Calculated properties

With WC, we obtain for Ba2Pb3SnS6 (C2, monoclinic) an E_f of -1.19 eV per atom.
Calculations on SiGeN2O (P1) with MACE-MPA-0 (machine-learned potential) yield a volume of 12.7 Å^3/atom.
Calculations on CuCd2As2O8 (P-1, triclinic) with r²SCAN+rVV10 (remark: doubtful: it includes the strain energy of another functional's geometry) yield an E_f of -1.36 eV per atom.
With hybrid DFT (HSE06), we obtain for Ta3PtN (Pm-3m, cubic) a volume of 14.7 Å^3/atom.